{"formula": "Fe3Co4Ni5", "sg": "P2/m", "case": "Cu substituting for Ni (site 1 of 3), 1 in 10", "xc": "r²SCAN", "energy of substitution [eV]": 0.4}
{"formula": "cubic Hf3Zn3N", "sg": "Fd-3m", "case": "aluminum-for-zinc substitution (Al(Zn)) (12-fold site), 1 in every 12 substituted", "xc": "vdW-DF-cx", "remark": "doubtful: it includes the strain energy of another functional's geometry", "energy of substitution [eV]": -0.2}
{"formula": "orthorhombic La2PdSi3", "sg": "Fmmm", "case": "yttrium-for-lanthanum substitution (Y(La)) (next to 4 Pd and 8 Si), 1 in every 8 substituted", "xc": "r²SCAN", "energy of substitution [eV]": 0.1}
{"formula": "trigonal Sr3Ga3Ge2NbO14", "sg": "P321", "case": "cobalt-for-gallium substitution (Co(Ga)), 1 in every 6 substituted", "xc": "GGA-PBEsol", "remark": "doubtful: two programs disagree under PBEsol", "energy of substitution [eV]": 3.3}
{"formula": "rhombohedral antimony", "case": "substitutional iron dopant (Fe(Sb)), 1 in every 32 substituted", "xc": "HSE06", "energy of substitution [eV]": 2.8}
{"formula": "orthorhombic ZrPt7Ge2", "sg": "Fmmm", "case": "copper-for-platinum substitution (Cu(Pt)) (10-fold site), 1 in every 21 substituted", "xc": "SevenNet-l3i5 (machine-learned potential)", "energy of substitution [eV]": 0.5}
{"formula": "orthorhombic Sr2MnNi3Ge4", "sg": "C222", "case": "iron-for-nickel substitution (Fe(Ni)) (5-fold site), 1 in every 9 substituted", "xc": "GGA-PBEsol", "remark": "doubtful: it relaxed to a cell whose proportions differ from the given one's by over 8%", "energy of substitution [eV]": 1.0}
{"formula": "cubic Nb6PtAg", "sg": "Pm-3", "case": "nickel-for-platinum substitution (Ni(Pt)), 1 in every 4 substituted", "xc": "SevenNet-0 (machine-learned potential)", "energy of substitution [eV]": 1.6}
{"formula": "trigonal Mg3IrCu2", "sg": "P-3m1", "case": "nickel-for-copper substitution (Ni(Cu)) (site 3 of 3), 1 in every 12 substituted", "xc": "r²SCAN", "energy of substitution [eV]": 0.0}
{"formula": "trigonal GaAl2P3", "sg": "P31m", "case": "tin-for-gallium substitution (Sn(Ga)), 1 in every 6 substituted", "xc": "PET-MAD-S 1.6 (machine-learned potential)", "energy of substitution [eV]": 1.0}
{"formula": "tetragonal magnesium aluminate", "sg": "I4_1/amd", "case": "palladium-for-magnesium substitution (Pd(Mg)), 1 in every 4 substituted", "xc": "r²SCAN", "energy of substitution [eV]": 7.6}
{"formula": "tetragonal Au3Cu2", "sg": "I4/mmm", "case": "iron-for-copper substitution (Fe(Cu)), 1 in every 10 substituted", "xc": "GGA-PBEsol", "energy of substitution [eV]": 0.8}
{"formula": "tetragonal ZrCo2Zn", "sg": "P4/mmm", "case": "magnesium-for-zinc substitution (Mg(Zn)), 1 in every 8 substituted", "xc": "HSE06", "energy of substitution [eV]": 0.3}
{"formula": "Ba3PAs", "sg": "Cmmm", "case": "Se substituting for As (4-fold site), 1 in 6", "xc": "PET-OMat-S (machine-learned potential)", "energy of substitution [eV]": -1.3}
{"formula": "hexagonal ordered Hg0.5Zn0.5S0.5Te0.5", "sg": "P6_3mc", "case": "arsenic-for-tellurium substitution (As(Te)), 1 in every 8 substituted", "xc": "r²SCAN", "energy of substitution [eV]": 1.2}
{"formula": "LaPtGeSi", "sg": "P21/m", "case": "Al substituting for Ge, 1 in 8", "xc": "PET-OMAD-S (machine-learned potential)", "energy of substitution [eV]": 0.3}